Computed values

The boron-iron pair (B_Ga–Fe_Ga) in GaN (charge +1, spin 3, about C1 symmetry, nucleus: Ga with 4 N at 1.93 to 1.94 Å, 4.49 Å from the atom with the most spin) was studied in DD-PBE0 on HSE06 geometries (remark: a state with opposed spins is lower; not HSE06's ground state), where its nuclear quadrupole coupling constant (NQCC) of gallium-69 equals 12.3 MHz and its net spin within the atom's Voronoi cell equals -0.004 electrons.
an O vacancy near the interface of amorphous SiO2 on β-Ga2O3(-201) (3.8 Å into the β-Ga2O3 from interface 2, at a site bonded to 3 Ga) was studied in TASK (remark: one site in one model; a metastable level in HSE06; the same calculation in HSE06 missed its lab check), where its E(+2/+1) − E_V(β-Ga2O3) equals 2.42 eV and its E(+1/0) − E_V(β-Ga2O3) equals 1.64 eV.
The hafnium-magnesium pair (Hf_Al–Mg_Al) in theta-Al2O3 (charge +1, spin 1/2, on the Al site with 6 O at a mean 1.93 Å and the Al site with 6 O at a mean 1.93 Å, about C1 symmetry, nucleus: Hf with 6 O at 1.96 to 2.16 Å, part of the defect, 4.69 Å from the atom with the most spin) was studied in hybrid DFT (HSE06) (remark: HSE06, which gave the structure, may spread the hole too far; the isotropic part lacks core polarization), where its isotropic component of the ¹⁷⁷Hf hyperfine tensor equals -0.14 MHz and its dipolar ¹⁷⁷Hf hyperfine coupling constant T (A∥ = a_iso + 2T) equals 0.03 MHz.
Within LAK on r²SCAN geometries, an In atom (bonded to 6 O at 2.11 to 2.31 Å) in amorphous In-Zn mixed oxide with a molar In-to-Zn ratio of 5:1 (defect-free, quenched sample 5) (remark: such values missed their lab check, which had only other elements; a learned potential made the glass; the sign means little, as η is near 1) is found to have a quadrupole coupling constant C_Q of ¹¹⁵In of -159 MHz.
Within LAK on r²SCAN geometries, an In atom (bonded to 6 O; 3.84 Å from the defect) at an O vacancy with one H 3.5 Å away (charge -1; as H on metal; the missing O was bonded to 2 In and 1 Ga; the metals nearest to the vacant site are In at 1.7 Å, In at 1.8 Å, In at 2.1 Å, In at 3.0 Å and In at 3.6 Å) in amorphous In-Ga-Zn-O (In:Ga:Zn = 4:1:1) (remark: such values missed their lab check, which had only other elements; a learned potential made the glass; it may ionize in a larger cell; metals trap two of the electrons, and in HSE06 such forms are almost never as stable as charge +1) is found to have a quadrupole coupling constant C_Q of ¹¹⁵In of -176 MHz.
Within hybrid DFT (HSE06), a missing oxygen atom (v_O) in quartz-type GeO2 (net spin 0 μB at charge +2 and 1 μB at charge +1) (remark: one charge is never the lowest (negative U); one vibration describes it poorly; such values missed their lab check) is found to have a Huang-Rhys parameter for charge state +2, from the relaxed geometry of charge state +1 of 87, an effective phonon frequency ħΩ for charge state +2 in the +2/+1 configuration coordinate diagram of 23 meV, an effective phonon frequency ħΩ for charge state +1 in the +2/+1 configuration coordinate diagram of 24 meV and an emission linewidth at 0 K for hole capture by the +1 charge state of 0.49 eV.
lanthanum-doped tetragonal HfO2 (P42/nmc) with a dopant cation fraction of 6.25%, compensating oxygen vacancies at a site fraction of 1.56% and the dopants filling neighboring cation planes one by one along the polar phase's c direction (stress-free, Hf30La2O63 cell) was studied in r²SCAN+rVV10 (remark: this method missed its lab check; the tetragonal cell is distorted, and is tetragonal only on average; linear only in small fields), where its mean static relative permittivity at constant strain equals 29.2, its lowest principal clamped static permittivity ε^S equals 24.8, its intermediate principal static dielectric constant (strain-clamped) equals 26.9 and its largest principal static relative permittivity ε^S equals 36.1.
An O atom (neighbours Zn at 1.91 Å (which has 5 O), Zn at 1.96 Å (4 O), In at 2.12 Å (5 O); 2.52 Å from the defect) at interstitial H (charge -1; as H on metal; nearest metals Zn at 1.8 Å, In at 1.9 Å, Zn at 2.3 Å, Zn at 2.9 Å and In at 3.5 Å) in amorphous In-Zn mixed oxide with a molar In-to-Zn ratio of 2:1 was studied in HSE06 ΔSCF on r²SCAN geometries (remark: not checked against measurements; a learned potential made the glass; usually not the lowest form at this charge; without the cell's charged background, about 0.2 eV higher per unit of positive charge), where its O 1s core-level shift (CLS) from the mean O binding energy in the pristine film equals -0.49 eV.
Within PBE0-D3(BJ)/SMD//B3LYP-D4 with no outer waters, the aqueous conversion of [Cr(C2H8N2)2(H2O)2]³⁺ (octahedral, quartet, ligand bound by 4 amine N) to [Cr(C2H9N2)2(OH)2(H2O)2]³⁺ (octahedral, quartet, ligand bound by 2 amine N, protonated at amine N ×2) (balanced by liquid water; ligand, in any protonation state: ethylenediamine) (remark: not checked against measurements) is found to have a ΔG°(25 °C) of 27.6 kJ/mol.
Zn0.67Mg0.33O (wurtzite), Sr content 16.7% of cation sites (stress-free, one quasi-random Zn24Mg16Sr8O48 cell, lowest unconstrained path found for polarization reversal in 48 formula units) was studied in HSE06 on r²SCAN+rVV10 geometries, where its computed energy gap (at the transition state) equals 3.5 eV.
Within r²SCAN + transition-state theory with a kT/h prefactor, a threefold-coordinated N with a dangling bond (bonded to three Ga) near the HfO2/GaN(0001) interface (1.2 Å into the GaN from interface 2, the N face, (000-1), of GaN against HfO2, total charge 0, reaction: N• + H2 → N-H + H) (remark: one path at one site in one model; the released atom ends up bonded, not free; the products have a lower arrangement; not checked against measurements) is found to have a log10(k_rev/s⁻¹) with zero-point energy correction at 125 °C of -12.2 and a log10(k_rev/s⁻¹) with zero-point energy correction at 400 °C of -1.7.
Within DFT (r2SCAN), the silicon-titanium pair (Si_Hf–Ti_Hf) in polar orthorhombic HfO2 [#29] (charge -1, C1 symmetry, atom: the defect's Si, with 6 O as neighbours) is found to have a largest wavenumber from the one-atom partial Hessian (rest of the lattice frozen) of 516 cm-1, an Einstein-oscillator wavenumber ν̃_E for one atom vibrating along its second-stiffest axis in an otherwise rigid lattice of 413 cm-1, an Einstein wavenumber along the softest principal axis (all other atoms fixed) of 385 cm-1 and an Einstein frequency along the stiffest axis (all other atoms fixed, 96-site supercell, single k-point) of 522 cm-1.
Within r²SCAN+rVV10, Ti-doped orthorhombic Pbcn HfO2 with 6.25% of cation sites doped (clamped to the polar phase's (001) plane at +2% biaxial strain, in its own lowest orientation, one quasi-random Hf30Ti2O64 cell) is found to have an effective number of nearest neighbors of Ti of 5.8, a mean bond distance of Ti to its bonded neighbours of 2.003 Å, an effective number of nearest neighbors of Hf of 5.9, a mean bond distance of Hf to its bonded neighbours of 2.108 Å, an effective number of nearest neighbors of O of 2.9 and a mean bond distance of O to its bonded neighbours of 2.100 Å.
Oxygen-site carbon (C_O) in hexagonal La2O3 [#164] (charge 0, spin 1, on the O site with 6 La at a mean 2.73 Å, about C2h symmetry, nucleus: O with 4 La at 2.34 to 2.44 Å, 5.07 Å from the atom with the most spin, mean of 4 alike) was studied in DD-PBE0 on HSE06 geometries, where its isotropic ¹⁷O HFCC equals -1.87 MHz, its electron–nuclear dipolar coupling constant T for ¹⁷O (A∥ = A_iso + 2T) equals -0.73 MHz, its ¹⁷O quadrupolar coupling constant C_Q equals -0.49 MHz and its net spin within the atom's Voronoi cell equals 0.008 electrons.
Within r²SCAN with semicore states, a Ga atom (bonded to 5 O at 1.82 to 1.99 Å) in Ga2O3 in the amorphous phase (defect-free, quenched sample 5) (remark: such values missed their lab check; a learned potential made the glass) is found to have a C_Q (e²qQ/h) of ⁷¹Ga of 6.7 MHz.
the gas-phase ligand exchange Si(CH3)3(N(CH3)2) + PH3 → CH3Si(CH3)2PH2 + HN(CH3)2 was studied in r²SCAN-D4//ωB97X-D3(BJ) (remark: the same calculation in ωB97M-V missed its lab check on activation energies), where its H(TS) − H(separated reactants) at 298 K on the singlet (S = 0) surface equals 136.2 kJ/mol.
Within r²SCAN+rVV10, an isolated Zn adatom at the A step of stepped Au(111) (square microfacet) is found to have a d_NN(Au) at the step foot of 2.54 Å, a Bader atomic charge at the step foot of 0.57 e and a magnitude of the Hirshfeld spin moment at the step's foot of 0.00 Bohr magnetons.
An O atom (bonded to 1 Ga and 2 Zn at 1.81 to 1.91 Å) in amorphous In-Ga-Zn-O (In:Ga:Zn = 3:1:1) (defect-free, quenched sample 6) was studied in r²SCAN with semicore states (remark: such values missed their lab check; a learned potential made the glass), where its ¹⁷O quadrupolar coupling constant C_Q equals 5.18 MHz.
the reaction Zr(N(CH3)2)3(Cp)* → Zr(cyclo[CCHCHCHCH])(N(CH3)2)3* + H* on Si-terminated ZrSi2(021) (axes c < a < b) was studied in harmonic transition-state theory on optB88-vdW//rev-vdW-DF2 (remark: the same calculation in rev-vdW-DF2 missed its lab check on barriers), where its log10 of the forward rate constant in s⁻¹ at 200 °C equals 5.3, its log10 of the forward rate constant in s⁻¹ at 300 °C equals 6.3, its log10 of the forward rate constant in s⁻¹ at 400 °C equals 7.0, its log10 of the reverse rate constant in s⁻¹ at 300 °C, per site at unit coverages equals -1.1 and its log10 of the reactive sticking coefficient at 300 °C equals -2.0.
The reaction Sn-O + HCl → Sn-Cl + H-O of one molecule with one Sn-O bond in amorphous SnO2 (at one 1.97 Å bond picked for a low product, with the attacked Sn bonded to 5 O, and the leaving O to 2 Sn at an angle of 142° to the bond) was studied in PBE0-D3(BJ) on r²SCAN+rVV10 geometries (remark: a learned potential made the glass; the molecule falls apart with no barrier; the attacked bond doesn't fully break), where its computed band gap E_g of the simulation cell (Γ point, product) equals 3.05 eV.
Within DFT-PBEsol, polar orthorhombic (Pca21) ZrO2 with Ti on 12.5% of the cation sites ((001) film at -2% biaxial strain, one quasi-random Zr28Ti4O64 cell, uniform polarization reversal with oxygen crossing the cation planes, through Pbcm) (remark: not checked against measurements) is found to have a transition-state energy for polarization switching, relative to the initial polar state of 87.8 meV per formula unit, a ΔE(reversed − initial), same dopant site occupancy of 0.1 meV per formula unit and a P_sp (half the switching charge along c) of 64.5 μC cm⁻².
A C atom (bonded to H, 2 C and Zr, and to W of the surface; one of 2 alike) of intact adsorbed ZrCp(NMe2)3 on clean (110) surface of tungsten (coverage 0.88 per nm²) was studied in PBEsol ΔSCF on r²SCAN+rVV10 geometries (remark: its lab check passed, but had no case like this; partly dissociated, with a bond stretched by over 18%), where its C 1s core-level binding energy relative to E_F (calibrated against one experimental peak) equals 284.35 eV.
Within DFT (r2SCAN), interstitial Ag in tetragonal BaTiO3 [P4mm] (remark: the perfect host is probably unstable at 0 K) is found to have a nearest-neighbour distance d_NN of Ag (neighbour: O), charge +3 of 1.97 Å, a nearest-neighbour distance d_NN of Ag (neighbour: O), charge +2 of 2.08 Å and a nearest-neighbour distance d_NN of Ag (neighbour: O), charge +1 of 2.17 Å.
Ti substituting for Al near the a-Al2O3/a-InGaZnO4 interface (0.5 Å into the amorphous Al2O3 from interface 2, at a site bonded to 4 O) was studied in HISS (remark: one site in one model; one charge is only metastable; the same calculation in HSE06 missed its lab check), where its (+1/0) charge transition level above the VBM of amorphous InGaZnO4 equals 3.97 eV.
Within hybrid DFT (HSE06), an N vacancy plus F close to the interface between Si3N4 and a polar face of Al0.25Ga0.75N (3.9 Å into the Al0.25Ga0.75N from interface 1, the metal face, (0001), of Al0.25Ga0.75N against Si3N4) (remark: one site in one model; not checked against measurements) is found to have a passivation energy referenced to molecular F2 (negative = exothermic, E_F at mid-gap of Al0.25Ga0.75N) of -4.15 eV and a passivation energy ΔE_pass with HF as precursor and 1/2 H2 as by-product (negative = exothermic), E_F at midgap of Al0.25Ga0.75N of -1.25 eV.
Within ωB97X-D3(BJ), an intermediate of the gas-phase ligand exchange RuOF4 + AlI3 → RuOF3I + AlFI2 (singlet, with both the old and the new bonds) is found to have an Al–F separation for the bond created by the reaction of 1.71 Å and an aluminum-fluorine bond order from Mayer analysis for the bond that the reaction forms of 0.84.
Within hybrid DFT (HSE06), a silver interstitial (Ag_i) in ordered AlSb0.75As0.25 [#215] (an ordered alloy) (remark: a lower state may be missing; this method missed its lab check) is found to have a maximum stable charge state, q_max of 1 e and a lowest charge state that is stable of 0.00 e.
Within RPBE//r²SCAN+rVV10, the etch step *Ta + *OH + HBr(g) → *Ta-Br + H2O(g) (HBr turning OH into H2O) on amorphous Ta2O5 slab terminated with OH at an areal density of 4.7 nm⁻² (at a site with one Ta that starts bonded to O at 1.86, O at 1.90, O at 1.93, O at 1.97, O at 2.16 and O at 2.17 Å, 1.27 nm² cell) (remark: not checked against measurements; a barrierless path may exist; a better way to the gas may need less; a higher saddle may lie on the way; one patch of a glass that a learned potential made; the saddle covers only a later part of the step; the surface is metastable, as it has a lower form) is found to have an effective barrier (largest energy rise from an earlier to a later state along the pathway, including desorption) of 0.27 eV.
The lanthanum-vacancy pair (La_Hf–v_O) in hafnon (HfO4Si) (charge -1) was studied in DFT (r2SCAN) (remark: the vacancy's electrons may be shared out unevenly), where its 4-atom average of the O net atomic charge (Bader) at 3.3 Å from the defect center equals -1.49 e and its 3-atom average of the O net atomic charge (Bader) at 3.4 Å from the defect center equals -1.48 e.
An ordered monolayer of the thiol C11H25NS (R-SH → RS* + ½ H2, R = 11-aminoundecyl) on bare Ag(111) (4.63 molecules per nm², 1 per cell) was studied in optB88-vdW on rev-vdW-DF2 geometries (remark: this kind of calculation missed its lab check; without the metal adatoms that real thiolates bind; such changes were mostly too negative; noisy by about 0.05 eV), where its coating-induced work function change equals -1.06 eV.
Within DFT (r2SCAN), polar orthorhombic ZrO2 (space group Pca2_1) with 6.25% of the cations replaced by Al and 6.25% by Ta (clamped to the polar phase's (001) plane at +2% biaxial strain, in its own lowest orientation, one quasi-random Zr28Al2Ta2O64 cell) (remark: not checked against measurements) is found to have a shortest cell edge in the pseudocubic setting of 4.991 Å, an intermediate pseudocubic lattice constant of 5.131 Å and a largest of the three pseudocubic cell lengths of 5.401 Å.
Within LAK on r²SCAN geometries, an H on metal at an O vacancy holding two H (charge +2) in amorphous In-Ga-Zn oxide (In:Ga:Zn = 1:2:1) (remark: such values missed their lab check, which had only other elements; a learned potential made the glass; some sites include a lasting rearrangement of the glass) is found to have a mean magnitude of the ²H quadrupolar coupling constant C_Q over 8 sites of 0.062 MHz, a minimum magnitude of the ²H quadrupolar coupling constant C_Q over 8 sites of 0.035 MHz, a max abs(C_Q) for ²H over 8 sites of 0.082 MHz and a 1σ spread in the magnitude of C_Q(²H) across 8 sites of 0.017 MHz.